Simulation summary

| formula | space group | case | theory | remark | result |
|---|---|---|---|---|---|
| ordered Cd₀.₇₅Zn₀.₂₅Te₀.₅Se₀.₅ | Pm | - | DFT (PBEsol) | - | electron effective mass 0.05 electron masses |
| ordered Rb₀.₅Cs₀.₅MgF₃ | P4/mmm | - | PET-MAD-S 1.6 (machine-learned potential) | without LO-TO splitting | highest zone-center phonon 434 cm⁻¹ |
| Os3NiSb3As5 | Pm | -3% biaxial strain in the (001) plane | optB88-vdW | doubtful | density of states within about 0.4 eV of the Fermi level 0.260 states/eV per atom |
| BiVAl₂O₆ | R3 | - | DFT (PBEsol) | - | theoretical band gap 0.0 eV |
| CrAsO4 | Cmcm | - | DFT (r2SCAN) | not the ground state | hole mass (harmonic mean over directions) 2.158 m_e; largest spin moment on one atom 2.854 μB |
| GeSi₂N₄ | P2₁/m | (001) in-plane biaxial strain of -3.6% | PET-MAD-S 1.6 (machine-learned potential) | - | volume 10 Å³ per atom |
| IrPtSi₂ | Pmn2₁ | ε_[010] = -1.5%, uniaxial | PET-OMat-S (machine-learned potential) | - | energy relative to the unstrained cell 4.303 meV/atom; uniaxial stress, positive in tension -6.094 GPa |
| NbNiAl2 | I-4m2 | - | MACE-MPA-0 (machine-learned potential) | - | formation energy -0.3 eV per atom |